Calculated properties

[r²SCAN] Rh3CoRu4 (P2/m, #10): formation energy = 0.11 eV/atom